Simulation summary

HSE06-D3(BJ)//r²SCAN+rVV10 run on α-cristobalite SiO2(101) with 4.9 single silanols per nm², reaction La-O-H* + LaCp3 → La-O-La(C5H5)2* + CpH (next cycle's ligand exchange; following O-H* + LaCp3 → O-La(C5H5)2* + CpH and then O-La(C5H5)2* + H2O → O-La(C5H5)(OH)* + CpH and then O-La(C5H5)(OH)* + H2O → O-La(OH)2* + CpH; the grafted La is bonded to two O and two OH of the surface), 1.63 nm² cell (remark: not checked against measurements; the reference surface relaxed to a lower form; the starting fragment isn't quite the equation's) finished: pre-reaction adsorption energy (negative = energetically favorable) = -1.71 eV, E_rxn (non-interacting reactants to non-interacting products) = -0.90 eV, energy of the adsorbed products relative to the separated reactants, prior to desorption = -1.39 eV, volatile by-product desorption energy = 0.48 eV
rev-vdW-DF2 run on amorphous InGaZnO4 with a surface OH density of 6.9 nm⁻², band of the umbrella of CH3 bonded to Ga (2 modes per cell) at the reacting site before the step O-GaMe2* + H2O → O-GaMe(OH)* + CH4 (earlier: GaMe3 binds at O-H and loses Me as CH4), computational cell 1.2 nm² in area (remark: such values missed their lab check in r2SCAN+rVV10; one small patch, and a learned potential made the glass) finished: intensity-weighted ⟨ν̃_harm⟩ = 1184 cm-1
DFT (r2SCAN) run on O diffusion along the coincidence interface of Rh(111) with Al-terminated α-Al2O3(0001), matched at 3:1 surface cells, rotated by 30°, Al2O3 strained by -2.2% and -2.2% (remark: this method missed its lab check; an idealized interface; some host atoms leave their sites in the lowest form; the cell's two interfaces act on each other across the thin layer) finished: migration activation energy Em of the O interstitial along [-101] = 1.19 eV, migration activation energy Em of the O interstitial along [1-21] = 1.19 eV
optB88-vdW//rev-vdW-DF2 run on elementary step Ru(acac)2(CO)2(ads) → Ru(acac)(CO)2(ads) + acac(ads) on NH-precovered Ru(0001) (3.8 NH/nm²), 1.59 nm² cell, acac: acetylacetonate (remark: the same calculation in rev-vdW-DF2 missed its lab check on clean surfaces' barriers; DFT didn't follow the whole path) finished: energy barrier for the surface reaction from the adsorbed initial state = 0.75 eV
r²SCAN on HSE06 geometries run on monoclinic HfO2 in P21/c, S on O's site next to S on O's site, charge +1, spin 1/2, on the O site with 3 Hf at a mean 2.08 Å and the O site with 3 Hf at a mean 2.08 Å, about C1 symmetry (remark: this charge is never the stable one) finished: total spin population on the Hf atoms = 0.09 electrons, total spin population on the O atoms = 0.16 electrons, total spin population on the S atoms = 0.75 electrons
DFT (r2SCAN) run on Mo5Si3 in I4/mcm, W5Si3-type crystal, [001] tensile test, cell otherwise free to relax finished: volume change at 1% tensile strain = 0.5 %, volume change at 2.5% tensile strain = 1.4 %, volume change at 5% tensile strain = 2.7 %, volume change at 7.5% tensile strain = 4.0 %
DFT (r2SCAN) run on RhAl in Pm-3m, point defect Fe_Rh finished: Fe Bader charge = -1.50 e, magnetic moment on the Fe atom = 0.81 Bohr magnetons, defect relaxation volume = -3.2 Å³, d_min(Fe-Al) = 2.52 Å, d_min(Fe-Rh) = 2.99 Å
HISS run on an O vacancy with added H near the interface of amorphous Al2O3 on β-Ga2O3(-201), 3.1 Å into the amorphous Al2O3 from interface 1 (remark: one site in one model; a lower structure may be missing; the passivant doesn't stay bonded at the defect; includes a wider rearrangement of the stack; its depth differs with its charge; not checked against measurements) finished: passivation reaction energy (negative if exothermic) exchanging atoms with H2 molecules (Fermi level at mid-gap of β-Ga2O3) = -1.03 eV